Computed values

Task: estimate the r2SCAN+rVV10 result for Fm-3m Ag(111) on F-43m AlSb(110) (remark: this method failed a lab check: work of separation).
Answer: separation work 1.20 J/m²

Task: estimate the r2SCAN+rVV10 result for an Au (111)/PbO (100) junction (remark: this method failed a lab check: work of separation).
Answer: separation work 0.748 J/m²

Task: estimate the r2SCAN+rVV10 result for a LaH₂ (110)/Ti₆Ge₅ (011) junction.
Answer: separation work 1.80 J/m², d_min (film–substrate) 1.89 Å and contact potential difference -2.20 eV

Q: What does r2SCAN+rVV10 give for a BaZnF₄ (010)/CuInS₂ (101) junction?
A: The separation work is 0.337 J/m², the d_min (film–substrate) is 2.10 Å and the interface dipole (ID) is -0.467 eV.